DFT results

- YTi2Ir2 (space group #139): DFT-r2SCAN ΔE_f -0.9 eV/atom
- rock-salt lithium chloride: DFT-r2SCAN incompressibility 35 GPa [expt.: bulk modulus 29.8 GPa (rocksalt, 293 K)]
- ZnIn2GeN4 (space group I-42m): DFT-r2SCAN (remark: no self-trapped carrier was found) energy gain upon hole self-trapping 0.00 eV
- tetragonal yttrium oxyfluoride, Zn replacing Y: r2SCAN, against HSE06's band edges energy of the defect's acceptor level (E_VBM = 0) 1.99 eV, deepest defect transition level, from the nearer of the VBM and CBM 1.99 eV, defect-related photoluminescence (PL) peak energy 3.46 eV, classical carrier capture barrier ΔE_b 2.54 eV
- CsHg5Cl11 (space group C2/m): r2SCAN+rVV10 calculated density 5.38 g/cm3, formation energy with respect to competing phases -6 meV/atom, energy of cohesion 2.16 eV/atom
- NaAg3TiSe4 (space group #215): derived from HSE06, and from the study of doping limits (r2SCAN+rVV10, against HSE06's band edges) doping-limit window width 1.25 eV
- Ca5Si2N6 (space group #12): G0W0@r2SCAN calculated G0W0+SOC direct band gap 4.41 eV, calculated G0W0+SOC direct–fundamental gap difference 0.14 eV
- Y6ZnBi2 (space group #189): DFT-r2SCAN total magnetic moment per atom 0.7 μB per atom
- Mg7NiO8 (space group P4/mmm): r2SCAN+U shear modulus μ 132 GPa, elastic modulus 315 GPa
- CrB-type VB (space group Cmcm), (111) surface: DFT-r2SCAN vacuum work function 4.7 eV
- Er4Zr3O12 (space group #2), Er-on-Zr antisite defect: the study of a defect in DD-RSH-CAM (with r2SCAN's lattice and size correction) (remark: 4f levels left out) E_C − E_D (DD-RSH-CAM) 5.29 eV, defect acceptor level above the VBM (DD-RSH-CAM) 1.92 eV, distance of the deepest charge transition level from the closer band edge, calculated with DD-RSH-CAM 1.92 eV
- Ba2Ti3O8 (space group #12), Ta replacing Ti: the study of a defect in HSE06 (with r2SCAN's lattice and size correction) HSE06 donor ionization energy 0.84 eV, deepest defect energy level above the VBM or below the CBM, whichever is closer (DFT-HSE06) 0.84 eV
- ThCr2Si2-type BaCo2As2 (space group I4/mmm): r2SCAN+rVV10 (remark: another defect is cheaper) energy cost of the most favourable interchange of two atoms of different species 4.77 eV
- CdS2O6F2 (space group R-3): r2SCAN+rVV10 calculated density 3.29 g/cm3, formation energy with respect to competing phases -35 meV/atom, energy of cohesion 4.02 eV/atom
- Ti6GaC4 (space group #59), (010) slab, slab: large: RPBE adsorption energy of atomic hydrogen at the GGA-RPBE level -1.24 eV, adsorption energy of atomic nitrogen at the GGA-RPBE level -2.55 eV, RPBE adsorption energy of H relative to that of N 1.314 eV
- HfTi2 (space group #191), (10-11) slab: DFT-r2SCAN (remark: on (10−11), next to Hf and Ti) activation barrier E_a for H2O(ads) dissociation calculated with the r2SCAN functional 0.25 eV, final-state energy for H2O dissociation onto adjacent sites (r2SCAN) -3.25 eV, E_TS(H2O dissociation, r²SCAN) -0.76 eV
- Zr2Se (space group #194): DFT-r2SCAN ΔE_f -1.0 eV/atom
- Sc4AsSe2 (space group #63): DFT-r2SCAN shear modulus μ 37 GPa, elastic modulus 96 GPa
- CdZnGe2As4 (space group #82): a fit to the RPA's screening (on r2SCAN's bands) reciprocal screening length 1.19 Å⁻¹
- Zn2SnSiN4 (space group #7): r2SCAN+rVV10 shear modulus μ 92 GPa, elastic modulus 236 GPa
- In6MoO12 (space group #148), Pt replacing In: r2SCAN, against HSE06's band edges position of the defect's donor level below E_CBM 1.46 eV, energy of the defect's acceptor level (E_VBM = 0) 3.00 eV, deepest defect transition level, from the nearer of the VBM and CBM 1.56 eV
- Sc16O15 (space group R-3m), (10-17) surface: DFT-r2SCAN surface energy σ 1.2 J/m²
- Ni2NbAl (space group #225), (211) slab, spin-unpolarized: DFT-r2SCAN surface energy σ 2.4 J/m²
- In4AsP3 (space group #215), Mg in an interstitial position: a hydrogen-like model (on r2SCAN+rVV10's band mass) (remark: a hydrogen-like estimate) position of the defect's donor level below E_CBM 0.01 eV, deepest defect transition level, from the nearer of the VBM and CBM 0.03 eV
- Laves phase CsBi2 (space group #227): r2SCAN+rVV10 ΔE_f -0.4 eV/atom
- zircon-type YAsO4 (space group I41/amd): r2SCAN+rVV10 total magnetic moment per atom 0.0 μB per atom
- HfNbB2 (space group #38): DFT-r2SCAN particle elongation (Gibbs–Wulff construction) 1.03, flatness of the equilibrium crystal shape 1.1, Wulff area fraction of the main facet family 36 %, area-averaged γ of the equilibrium crystal shape (ECS) 2.96 J/m², formation energy ΔE_f for a 5 nm crystallite -0.540 eV/atom, sphericity of the Wulff shape 0.95
- Nb2S3 (space group P21/m): r2SCAN+rVV10 total magnetic moment per atom 0.0 μB per atom
- RbAsO2 (rubidium metaarsenite) (space group #57): DFT-r2SCAN static dielectric constant for point-charge screening 6.5
- α-NbO2 (space group I41/a), (130) surface: DFT-r2SCAN surface energy σ 1.2 J/m²
- Ge2ON2 (space group #36): DFT-r2SCAN ε_elec from r2SCAN 3.83
- SnGe2O6 (space group #5): DFT-r2SCAN calculated density 4.51 g/cm3, formation energy with respect to competing phases 171 meV/atom, energy of cohesion 4.78 eV/atom